Calculated properties

The (20-1) facet of Pt2Ge5 (platinum germanide) (C2/c) was studied in DFT-LDA, where its workfunction equals 4.70 eV.